Computed values

At the ωB97M-V/C-PCM//B3LYP-D4 level, Si-N bond cleavage in SiF₃-N(SiH₃)₂ (silicon nitride cluster model) by H₂O₂ in water, O-O bond of H₂O₂ retained (3 further explicit waters, etchant at 1 mol/L, associative path) (remark: this method missed its lab check; the change with temperature is unreliable; ωB97M-V's Si-N barriers are far below those from measured etch rates) shows a log10(k_Eyring/s⁻¹) per bond at 80 °C with 1 mol/L etchant of 1.3.

According to r2SCAN-D4/SMD//B3LYP-D4, the silicon nitride wet-etch step in which H2O cleaves the Si-N bond of the model cluster Si(NH₂)₃-NH₂ in aqueous solution (4 further explicit waters, in pure water, associative path) (remark: this method missed its lab check; the change with temperature is unreliable; ωB97M-V's Si-N barriers are far below those from measured etch rates) has a log10 of the per-bond transition state theory rate in s⁻¹ at 80 °C in pure H2O of 2.2 and a log10 of the per-bond transition state theory rate in s⁻¹ at 160 °C in pure H2O of 2.5.

According to ωB97M-V/C-PCM//B3LYP-D4, the reaction of the HF₂⁻ anion with Y(OH)₂(H₂O)–OY(OH)₂(H₂O) (model compound for Y₂O₃) that cleaves the Y–O linkage in water (3 further explicit waters, etchant at 1 mol/L, a path on which the metal first binds the new group) (remark: this method missed its lab check; the change with temperature is unreliable; the metal has fewer neighbors than in many solids, so may react far more easily than its film; the metal may hold too few waters; ωB97M-V's barriers on metals are below measured ones; forms with a further bridge, which can be much lower, were left out) has a log10(k_Eyring/s⁻¹) per bond at 80 °C with 1 mol/L etchant of 4.0.

At the ωB97M-V/C-PCM//B3LYP-D4 level, the aqueous oxidation of the Si-Si bond of SiH2F-SiH3 (a cluster model of silicon) by H2O2 with HF (3 further explicit waters, etchant at 1 mol/L, its parts already together, one-step oxidation) (remark: this method missed its lab check; the change with temperature is unreliable) shows a per-bond log10 TST rate (rate in s⁻¹) for 1 M preassociated etchant at T = 80 °C of -1.0.

At the ωB97M-V/C-PCM//B3LYP-D4 level, the O-O-bond-conserving cleavage of the Si-N bond of Si(OH)₃-NHSi(OH)₃ by anionic HO₂⁻ in water (cluster model of silicon nitride) (3 further explicit waters, etchant at 1 mol/L, associative path) (remark: this method missed its lab check; the change with temperature is unreliable; ωB97M-V's Si-N barriers are far below those from measured etch rates) shows a log10(k_Eyring/s⁻¹) per bond at 80 °C with 1 mol/L etchant of 4.9.

According to LC-ωPBE-D3(BJ)/SMD//B3LYP-D4, the aqueous cleavage of the Ge-Si bond of Ge(SiH3)3-SiH3 (a cluster model of SiGe) by OH⁻ with N(CH3)4⁺ (3 further explicit waters, etchant at 1 mol/L, its parts already together, direct path with no adduct) (remark: this method missed its lab check; the change with temperature is unreliable; ωB97M-V's barriers for Ge and SiGe are far above those from measured etch rates) has a per-bond log10 TST rate (rate in s⁻¹) for 1 M preassociated etchant at T = 80 °C of -9.0.

According to r2SCAN-D4/SMD//B3LYP-D4, the aqueous cleavage of the B-O bond of B(OH)F-OSi(OH)3 (a cluster model of borosilicate glass) by F⁻ with NH4⁺ (3 further explicit waters, etchant at 1 mol/L, its parts already together, associative path) (remark: this method missed its lab check; the change with temperature is unreliable; rough, as its top isn't a saddle) has a per-bond log10 TST rate (rate in s⁻¹) for 1 M preassociated etchant at T = 80 °C of 2.5.

At the PBE0-D3(BJ)/SMD//B3LYP-D4 level, the cleavage of the Ge–Si bond by HF in water for the Ge(SiH₃)(OH)₂-SiH₃ cluster model of SiGe (4 further explicit waters, etchant at 1 mol/L, direct path with no adduct) (remark: this method missed its lab check; the change with temperature is unreliable; ωB97M-V's barriers for Ge and SiGe are far above those from measured etch rates) shows a log10(k_Eyring/s⁻¹) per bond at 80 °C with 1 mol/L etchant of -10.2.